DFT results

Task: estimate the DFT-LDA result for monoclinic TiNi3Si8 in C2/m, no. 12.
Answer: density of states within about 0.4 eV of the Fermi level 0.398 states/eV per atom

Task: estimate the DFT (PBEsol) result for the neutral Zr vacancy (V(Zr)) (5-fold site) in hexagonal Zr5Sb3 in P6_3/mcm, no. 193 (cell size N_atoms = 32).
Answer: density of states within about 0.4 eV of the Fermi level 0.746 states/eV per atom

Q: What does r²SCAN+SOC give for a 2D sheet of OsTlOCl4?
A: The density of states within about 0.4 eV of the Fermi level is 0.442 states/eV per atom.

Q: What does r²SCAN+rVV10 give for a neutral Pt vacancy (site 4 of 5) in Pt5Cu3 in P1 (24-atom cell)?
A: The density of states within about 0.4 eV of the Fermi level is 0.824 states/eV per atom.